Calculated properties

Formula  Symmetry  Method  Bulk modulus B_0 [GPa]
SrOs3Ir3As4  P-6m2  DFT (PBE)  208